Calculated properties

At the binary-encounter-Bethe (BEB) theory on Hartree-Fock orbitals with an ωB97M-V threshold level, gaseous NbCl5(py) (name: pentachloro(pyridine)niobium) (remark: not checked against measurements) shows a total cross section for ionization by electron impact at 12 eV of 0.327 Å², a total cross section for ionization by electron impact at 15 eV of 3.21 Å², a total cross section for ionization by electron impact at 20 eV of 10.0 Å², a total cross section for ionization by electron impact at 30 eV of 19.7 Å², a total cross section for ionization by electron impact at 50 eV of 27.9 Å² and a total cross section for ionization by electron impact at 70 eV of 29.7 Å².
According to ωB97X-D3(BJ), the homogeneous gas reaction SiF4 + GeH2 → GeH2FSiF3 (bond insertion) has a d(Si-F) for the reacting bond of reactant 1 of 1.57 angstrom, a Mayer bond order of the reacting Si-F bond in the first reactant of 1.20 and a net charge on the Si atom in reactant 1 by Hirshfeld partitioning of 0.69 e.
According to r2SCAN on HSE06 geometries, Pt on Si's site next to Sb on Si's site in diamond cubic Si (space group Fd-3m) (charge 0, spin 1/2, about Cs symmetry, nucleus: Si with 4 Si at 2.35 to 2.37 Å, 5.94 Å from the atom with the most spin, mean of 2 alike) has a local spin population from Voronoi analysis of 0.022 electrons.
At the DFT (PBEsol) level, W diffusion along the Σ7 (21-30)[0001] symmetric tilt grain boundary in hcp Ru (remark: the same calculation in r2SCAN missed its lab check) shows an energy of W in the substitutional position above its ground-state configuration there of 0.00 eV, an energy of substitutional W paired with an Ru-site vacancy, relative to the lowest-energy W state there of 1.31 eV and a W interstitial(cy) energy relative to the W ground-state configuration there of 1.56 eV.
At the ωB97M-V/SMD//B3LYP-D4 level, neutral aqueous hydrolysis of InCl2(H2O)–OIn(OH)2(H2O) (a cluster mimicking In2O3) at the In–O bond (3 further explicit waters, in pure water, hydrolysis) (remark: this method missed its lab check; the metal has fewer neighbors than in many solids, so may react far more easily than its film; the metal may hold too few waters; ωB97M-V's barriers on metals are below measured ones; forms with a further bridge, which can be much lower, were left out) shows a free energy of activation ΔG_act (25 °C, max. rise from reactants or any prior minimum) of 37.8 kJ/mol and a log10(k_Eyring/s⁻¹) per bond at 25 °C in pure water of 6.2.
According to PBEsol ΔSCF on r2SCAN+rVV10 geometries, an O atom (in C2H6GaO3; bonded to O and Ga; accepting an H bond from O) of the adsorbed product of the step O-GaMe2* + O3 → O-GaMe(OOOMe)* (earlier: GaMe3 binds at O-H and loses Me as CH4) on (101)-oriented α-cristobalite SiO2 with a single-silanol surface concentration of 4.9 × 10¹⁴ cm⁻² (coverage 0.61 per nm²) (remark: its lab check passed, but had no case like this; the product may have lower forms) has an O 1s BE (vs. E_vac of the adsorbate-free surface, one-point calibration to experiment) of 537.83 eV and a ΔEB(O 1s) relative to the substrate line of -0.11 eV.
According to DFT (r2SCAN), SiC (space group F-43m, #216) (in biaxial tension in (111), equal strains in the plane, free along its normal) has an ε⊥ at biaxial strain ε∥ = 24% of -2.8 % and an ε⊥ at biaxial strain ε∥ = 26% of -3.0 %.
At the r2SCAN ΔSCF level, a Zn atom (neighbours O at 1.95, 1.97, 2.01 and 2.02 Å; nearest metal Zn at 3.01 Å; 2.14 Å from the defect) at an O vacancy (charge +2; the missing O was bonded to 1 In and 2 Zn; nearest metals Zn at 2.0 Å, Zn at 2.1 Å, In at 2.3 Å, Zn at 3.2 Å and In at 3.6 Å) in a-InZnO (In:Zn = 5:1) (remark: not checked against measurements; a learned potential made the glass; without the cell's charged background, about 0.2 eV higher per unit of positive charge) shows a core-electron binding energy shift ΔCEBE of Zn 2p from the Zn mean in the defect-free film of 0.55 eV.